First-principles data

SnSb2Te4 (R-3m), Bi substituting for Sn, 1 in 4 / HSE06 (remark: doubtful: it includes the strain energy of another functional's geometry) / energy of substitution 0.8 eV
calcium oxide (CaO$_4$) (No. 10) / PBEsol / heat of formation -1.1 eV/atom
Nb4NiPt (P2/m) / r2SCAN / V/N 16 Å3/atom
platinum boride (Pt$_2$B) (No. 194), Mg$_{Pt}$, sublattice concentration 1/16 / AM05 / DOS within ~0.4 eV of E$_F$ 0.424 states/eV per atom
Cd$_2$Cu$_4$GeSe$_4$SiTe$_4$ (No. 1) / HSE06 / volumetric mass density 5.676 g cm⁻³ / mean nearest-neighbor separation 2.468 Å / unit-cell edge length a 7.093 Å / lattice constant b 7.193 Å / lattice parameter c 8.454 Å / mean separation ⟨d⟩ between silicon and its 4 closest neighbors 2.422 Å
TiCoPdGa intermetallic (No. 119), Zn$_{Ga}$, sublattice concentration 1/8 / PBEsol / energy of substitution 0.4 eV
GdAlO3 perovskite (Pnma), Si substituting for Al, 1 in 8 / PBEsol / total spin moment per cell 55 μB / max. atomic spin moment m$_s$ 6.759 μB
Cs3Na5Te8 (Cm) / r2SCAN (remark: doubtful: it includes the strain energy of another functional's geometry) / heat of formation -0.9 eV/atom
As$_2$In$_3$P (No. 6) / MACE-MPA-0 (machine-learned potential) / bulk modulus 58 GPa
TaSnSSe3 (P3m1), Cl substituting for S, 1 in 4 / r²SCAN+D3(BJ) / energy of substitution -0.7 eV
LaRhGa$_3$ intermetallic (No. 107), (100) slab, slab thickness = 6.4 Å / r²SCAN+SOC (remark: doubtful: it includes the strain energy of another functional's geometry) / surface energy per unit area 1.2 J/m2
PtPd$_3$Ag$_2$ intermetallic, (001)-cut slab, ≈8-Å-thick layer with the outermost Ag substituted by Cd, indices in the ordered crystal's lattice basis / PBEsol / mean nearest-neighbor separation 2.708 Å / thickness between the outermost atoms 7.027 Å / nearest-neighbour separation between a substitutional atom and the host film 2.736 Å
TiPd$_3$ intermetallic (No. 139), neutral V$_{Pd}$ (site 1 of 2), 32 atoms/cell / r2SCAN / DOS within ~0.4 eV of E$_F$ 0.584 states/eV per atom
Ni7PtSn8 (P-3m1) / PBEsol / V/N 17 Å3/atom
CaMgCu2P2 (P-3m1) / r2SCAN / unit-cell edge length a 3.963 Å / lattice parameter c 7.358 Å
niobium nitride (Nb$_3$N) (No. 62), Hf$_{Nb}$ (14-fold site), sublattice concentration 1/24 / HSE06 / energy of substitution -0.2 eV
ZrCo$_2$Zn intermetallic (No. 123), neutral Zr$_{Zn}$, relative to the pure elements, supercell of 32 atoms / LDA (remark: doubtful: it includes the strain energy of another functional's geometry) / formation enthalpy 0.0 eV
SrMgGaGe2 (I-4m2), (100) surface, 8.6 Å film / rev-vdW-DF2 (remark: doubtful: it includes the strain energy of another functional's geometry) / surface energy per unit area 0.8 J/m2
L12 NbRu3 (Pm-3m), Al substituting for Nb, 25% Al / PBEsol / DOS within ~0.4 eV of E$_F$ 1.156 states/eV per atom
ZrPdNiSn (F-43m), Ta substituting for Zr, 1 in 8 / r²SCAN+rVV10 / DOS within ~0.4 eV of E$_F$ 0.451 states/eV per atom
LaY$_2$Fe$_8$Ni intermetallic (No. 160) / MACE-MPA-0 (machine-learned potential) / transverse wave speed c$_T$ in a polycrystalline solid 2.540 km s⁻¹ / Debye temperature Θ$_D$ from the average sound velocity 336.4 K
AlBGaN$_3$ (No. 9), neutral V$_{Al}$, relative to the pure elements, supercell of 36 atoms / r2SCAN / formation enthalpy 8.1 eV
Hf2RhZn, (110) film, about 9 Å thick, with Ir for the outermost Rh / PBEsol / work function 4.3 eV
niobium nickel silicide (Nb$_2$Ni$_3$Si) (No. 194), (10$\bar{1}$0) slab, slab thickness = 8.3 Å / vdW-DF3-opt2 / work function 4.4 eV